Crystal, Functional, Remark, Result
Hf4CuSi4/diamond(110) stack, r²SCAN, -, interface energy 3.10 J/m²
Ag(001) on MgTiO3(10−14), r2SCAN+rVV10, this method failed a lab check: a work of adhesion's change between two substrates, work of separation 0.78 J/m²; work of adhesion (at most twice the metal's surface energy) 0.78 J/m²; contact angle 114 degrees
SrRuO3(100) on top of SiGe(110), r2SCAN+rVV10, this method failed a lab check: work of separation, work of separation 2.62 J/m²
Ni2Ge on ZnS(001), r²SCAN, -, interface energy 1.21 J/m²
VNi2/CdS(000-1) stack, r2SCAN with HSE06 band edges, this method failed its lab check, electron barrier 0.52 eV; hole barrier 1.64 eV
Ga2AsP(100) [zincblende (110)] on top of orthorhombic SrZrO3(010), r2SCAN+rVV10 with HSE06 band edges, -, valence offset (film less substrate) 3.41 eV; conduction offset (film less substrate) -0.13 eV
Fd-3m HfW2(100) on Pnma Sb2Se3(100), r2SCAN+rVV10, this method failed a lab check: work of separation, work of separation 3.32 J/m²
CuPd(110) on SrF2(111), r2SCAN+rVV10 with HSE06 band edges, -, electron barrier 3.84 eV